Relaxed structures from a DFT study of B substituting for Si at the coincidence interface of tetragonal MoSi2(110) with two sheets of graphene

They can include metastable forms and reference structures, such as a clean host or a free molecule. Learned potentials proposed many of the starting structures, and made any amorphous part.

A periodic cell (BC52Mo24Si47), relaxed in r2SCAN+rVV10 with the first 38 atoms held:
124
Lattice="9.0194 0 0 4.4882 7.8234 0 0.1431 -0.2157 21.3268" pbc="T T T"
C 0.229 -0.022 15.705
C 7.858 0.377 15.692
C 2.656 0.578 15.69
C 1.267 0.98 15.689
C 5.082 1.182 15.696
C 3.694 1.58 15.695
C 7.508 1.781 15.691
C 6.119 2.185 15.692
C 9.935 2.381 15.688
C 8.547 2.784 15.687
C 3.344 2.985 15.715
C 10.973 3.387 15.701
C 5.771 3.59 15.687
C 4.384 3.991 15.701
C 8.198 4.189 15.678
C 6.811 4.592 15.677
C 10.623 4.79 15.678
C 9.237 5.19 15.684
C 4.03 5.392 15.701
C 11.661 5.792 15.689
C 6.461 5.994 15.694
C 5.07 6.396 15.718
C 8.884 6.595 15.711
C 7.495 6.999 15.694
C 11.312 7.197 15.695
C 9.923 7.601 15.713
Si 2.821 0.325 19.046
Si 11.767 5.507 19.044
Si 7.336 0.313 19.058
Si 5.017 1.593 19.059
Si 9.534 1.587 19.059
Mo 2.789 2.919 19.106
Mo 7.305 2.905 19.115
Si 5.071 4.234 19.056
Si 9.578 4.234 19.067
Si 7.263 5.503 19.064
Mo 5.035 6.819 19.105
Mo 9.533 6.828 19.109
Si 2.656 0.516 2.23
Si 7.173 0.517 2.227
Si 4.895 1.811 2.224
Si 9.407 1.81 2.234
Mo 2.642 3.121 2.228
Mo 7.155 3.12 2.225
Si 4.904 4.427 2.22
Si 9.412 4.427 2.216
Si 7.144 5.725 2.215
Si 11.652 5.725 2.222
Mo 4.892 7.03 2.226
Mo 9.4 7.032 2.228
Mo 3.775 1.161 4.484
Mo 8.289 1.162 4.489
Si 1.528 2.469 4.501
Si 6.045 2.459 4.473
Si 3.757 3.76 4.466
Si 8.28 3.762 4.476
Mo 6.025 5.066 4.471
Mo 10.535 5.075 4.483
Si 3.779 6.388 4.471
Si 8.277 6.382 4.477
Si 5.999 7.665 4.509
Si 10.515 7.687 4.481
Si 5.004 4.346 6.645
Mo 2.669 3.135 6.743
Mo 7.17 3.108 6.717
Si 11.553 5.824 6.671
Mo 4.877 7.013 6.729
Mo 9.383 7.028 6.719
Si 2.641 0.527 6.761
Si 7.189 0.524 6.819
Si 4.895 1.786 6.758
Si 9.407 1.779 6.779
Si 9.423 4.417 6.773
Si 7.141 5.717 6.766
B 3.815 5.205 8.072
Mo 3.77 1.111 8.887
Mo 5.966 5.048 8.897
Mo 10.596 5.06 8.903
Mo 8.276 1.19 8.982
Si 1.532 2.442 8.989
Si 6.027 2.456 8.976
Si 8.248 3.737 8.966
Si 8.298 6.375 9.013
Si 5.984 7.661 8.998
Si 10.473 7.671 9.019
Si 3.706 3.566 9.237
C 0.234 0.13 12.381
C 4.05 0.333 12.399
C 2.66 0.735 12.395
C 6.475 0.934 12.406
C 5.088 1.337 12.412
C 8.903 1.536 12.368
C 7.512 1.939 12.391
C 2.311 2.14 12.405
C 9.943 2.541 12.386
C 4.738 2.741 12.421
C 3.35 3.143 12.418
C 7.164 3.343 12.407
C 5.777 3.742 12.402
C 9.59 3.943 12.386
C 8.201 4.344 12.399
C 2.999 4.547 12.4
C 10.628 4.948 12.384
C 5.425 5.149 12.378
C 4.035 5.551 12.394
C 7.853 5.75 12.398
C 6.464 6.153 12.387
C 10.277 6.353 12.4
C 8.888 6.752 12.406
C 12.703 6.952 12.395
C 11.315 7.355 12.405
C 6.112 7.555 12.391
Mo 8.432 0.95 21.314
Mo 3.92 0.954 21.314
Si 1.679 2.264 21.272
Si 6.189 2.263 21.273
Si 8.409 3.549 21.274
Si 3.898 3.551 21.271
Mo 6.165 4.863 21.313
Mo 10.676 4.864 21.313
Si 3.923 6.176 21.27
Si 8.432 6.179 21.272
Si 6.143 7.463 21.271
Si 10.652 7.463 21.272

A periodic cell (BC52Mo24Si47), relaxed in r2SCAN+rVV10 with the first 38 atoms held:
124
Lattice="9.0194 0 0 4.4882 7.8234 0 0.1431 -0.2157 21.3268" pbc="T T T"
C 0.229 -0.022 15.705
C 7.858 0.377 15.692
C 2.656 0.578 15.69
C 1.267 0.98 15.689
C 5.082 1.182 15.696
C 3.694 1.58 15.695
C 7.508 1.781 15.691
C 6.119 2.185 15.692
C 9.935 2.381 15.688
C 8.547 2.784 15.687
C 3.344 2.985 15.715
C 10.973 3.387 15.701
C 5.771 3.59 15.687
C 4.384 3.991 15.701
C 8.198 4.189 15.678
C 6.811 4.592 15.677
C 10.623 4.79 15.678
C 9.237 5.19 15.684
C 4.03 5.392 15.701
C 11.661 5.792 15.689
C 6.461 5.994 15.694
C 5.07 6.396 15.718
C 8.884 6.595 15.711
C 7.495 6.999 15.694
C 11.312 7.197 15.695
C 9.923 7.601 15.713
Si 2.821 0.325 19.046
Si 11.767 5.507 19.044
Si 7.336 0.313 19.058
Si 5.017 1.593 19.059
Si 9.534 1.587 19.059
Mo 2.789 2.919 19.106
Mo 7.305 2.905 19.115
Si 5.071 4.234 19.056
Si 9.578 4.234 19.067
Si 7.263 5.503 19.064
Mo 5.035 6.819 19.105
Mo 9.533 6.828 19.109
Si 2.666 0.517 2.224
Si 7.172 0.513 2.215
Si 4.904 1.814 2.231
Si 9.412 1.81 2.221
Mo 2.652 3.122 2.229
Mo 7.16 3.116 2.227
Si 4.91 4.426 2.236
Si 9.417 4.427 2.224
Si 7.144 5.72 2.229
Si 11.658 5.723 2.217
Mo 4.894 7.03 2.226
Mo 9.404 7.03 2.229
Mo 3.786 1.162 4.485
Mo 8.299 1.154 4.472
Si 1.541 2.471 4.468
Si 6.058 2.47 4.51
Si 3.77 3.762 4.503
Si 8.271 3.76 4.474
Mo 6.028 5.071 4.49
Mo 10.536 5.069 4.485
Si 3.778 6.373 4.477
Si 8.28 6.387 4.483
Si 6.019 7.663 4.475
Si 10.526 7.679 4.478
Si 9.431 1.681 6.649
Mo 2.624 3.102 6.745
Mo 7.182 3.116 6.732
Si 9.379 4.557 6.676
Mo 4.897 7.008 6.718
Mo 9.414 7.038 6.721
Si 2.685 0.499 6.761
Si 7.178 0.507 6.766
Si 4.899 1.827 6.762
Si 4.936 4.406 6.781
Si 7.128 5.706 6.821
Si 11.659 5.705 6.774
B 9.278 3.138 8.081
Mo 3.829 1.136 8.89
Mo 8.336 1.187 8.895
Mo 10.521 5.009 8.911
Si 6.062 2.479 8.99
Si 3.789 3.74 8.987
Mo 6.003 5.096 8.984
Si 3.811 6.383 8.965
Si 8.317 6.407 9.023
Si 6.028 7.671 8.985
Si 10.52 7.66 9.01
Si 1.732 2.415 9.247
C 9.146 0.118 12.39
C 3.941 0.319 12.393
C 2.552 0.722 12.403
C 6.368 0.92 12.393
C 4.98 1.323 12.393
C 8.796 1.523 12.384
C 7.406 1.924 12.385
C 2.204 2.127 12.409
C 9.834 2.527 12.396
C 4.63 2.727 12.401
C 3.243 3.13 12.408
C 7.058 3.329 12.391
C 5.668 3.729 12.383
C 9.48 3.93 12.384
C 8.094 4.33 12.392
C 2.892 4.532 12.384
C 10.519 4.934 12.369
C 5.316 5.134 12.364
C 3.927 5.537 12.384
C 7.745 5.735 12.389
C 6.357 6.139 12.373
C 10.168 6.34 12.388
C 8.78 6.739 12.399
C 12.596 6.939 12.39
C 11.206 7.342 12.395
C 6.004 7.543 12.392
Mo 8.435 0.949 21.312
Mo 3.923 0.954 21.314
Si 1.683 2.266 21.272
Si 6.191 2.264 21.274
Si 8.411 3.549 21.276
Si 3.903 3.551 21.273
Mo 6.168 4.863 21.316
Mo 10.678 4.864 21.313
Si 3.926 6.175 21.269
Si 8.434 6.178 21.274
Si 6.147 7.461 21.271
Si 10.653 7.462 21.271

A periodic cell (BC52Mo24Si47), relaxed in r2SCAN+rVV10 with the first 38 atoms held:
124
Lattice="9.0194 0 0 4.4882 7.8234 0 0.1431 -0.2157 21.3268" pbc="T T T"
C 0.229 -0.022 15.705
C 7.858 0.377 15.692
C 2.656 0.578 15.69
C 1.267 0.98 15.689
C 5.082 1.182 15.696
C 3.694 1.58 15.695
C 7.508 1.781 15.691
C 6.119 2.185 15.692
C 9.935 2.381 15.688
C 8.547 2.784 15.687
C 3.344 2.985 15.715
C 10.973 3.387 15.701
C 5.771 3.59 15.687
C 4.384 3.991 15.701
C 8.198 4.189 15.678
C 6.811 4.592 15.677
C 10.623 4.79 15.678
C 9.237 5.19 15.684
C 4.03 5.392 15.701
C 11.661 5.792 15.689
C 6.461 5.994 15.694
C 5.07 6.396 15.718
C 8.884 6.595 15.711
C 7.495 6.999 15.694
C 11.312 7.197 15.695
C 9.923 7.601 15.713
Si 2.821 0.325 19.046
Si 11.767 5.507 19.044
Si 7.336 0.313 19.058
Si 5.017 1.593 19.059
Si 9.534 1.587 19.059
Mo 2.789 2.919 19.106
Mo 7.305 2.905 19.115
Si 5.071 4.234 19.056
Si 9.578 4.234 19.067
Si 7.263 5.503 19.064
Mo 5.035 6.819 19.105
Mo 9.533 6.828 19.109
Si 2.654 0.523 2.215
Si 7.166 0.522 2.223
Si 4.893 1.821 2.221
Si 9.405 1.821 2.217
Mo 2.642 3.128 2.227
Mo 7.156 3.127 2.23
Si 4.903 4.437 2.226
Si 9.411 4.438 2.236
Si 7.141 5.732 2.233
Si 11.645 5.731 2.229
Mo 4.886 7.04 2.23
Mo 9.394 7.041 2.227
Mo 3.772 1.177 4.472
Mo 8.281 1.169 4.486
Si 1.517 2.482 4.478
Si 6.04 2.483 4.468
Si 3.752 3.784 4.476
Si 8.269 3.775 4.505
Mo 6.022 5.082 4.488
Mo 10.528 5.082 4.492
Si 3.77 6.38 4.482
Si 8.287 6.402 4.512
Si 6.008 7.685 4.478
Si 10.506 7.679 4.474
Si 4.79 1.896 6.646
Si 7.264 0.415 6.673
Mo 2.625 3.133 6.719
Mo 7.126 3.105 6.748
Mo 4.901 7.036 6.722
Mo 9.408 7.051 6.733
Si 2.654 0.522 6.764
Si 9.391 1.824 6.776
Si 4.899 4.454 6.762
Si 9.409 4.463 6.785
Si 7.154 5.712 6.764
Si 11.627 5.716 6.825
B 5.977 1.032 8.07
Mo 3.819 1.181 8.894
Mo 8.219 1.179 8.913
Mo 6.023 5.119 8.893
Si 10.563 2.506 8.963
Si 3.767 3.78 8.984
Si 8.261 3.8 9
Mo 10.545 5.045 8.99
Si 3.815 6.39 9.032
Si 8.299 6.39 8.998
Si 5.99 7.676 9.008
Si 6.085 2.668 9.235
C 10.838 4.721 12.349
C 0.444 -0.095 12.397
C 4.258 0.107 12.39
C 2.869 0.51 12.388
C 6.685 0.707 12.393
C 5.297 1.109 12.396
C 9.114 1.31 12.38
C 7.723 1.711 12.388
C 2.52 1.915 12.392
C 10.152 2.314 12.383
C 4.948 2.514 12.407
C 3.559 2.917 12.4
C 7.374 3.117 12.408
C 5.987 3.516 12.41
C 9.799 3.717 12.367
C 8.41 4.119 12.39
C 3.21 4.319 12.382
C 5.635 4.921 12.387
C 4.245 5.324 12.391
C 8.06 5.524 12.39
C 6.673 5.926 12.385
C 10.486 6.128 12.364
C 9.096 6.527 12.384
C 12.913 6.727 12.396
C 11.525 7.128 12.388
C 6.319 7.33 12.393
Mo 3.919 0.959 21.311
Mo 8.43 0.954 21.314
Si 1.678 2.271 21.271
Si 6.189 2.269 21.273
Si 3.897 3.557 21.272
Si 8.408 3.555 21.276
Mo 6.164 4.868 21.317
Mo 10.674 4.868 21.315
Si 3.921 6.18 21.27
Si 8.43 6.182 21.275
Si 6.141 7.465 21.269
Si 10.649 7.466 21.273
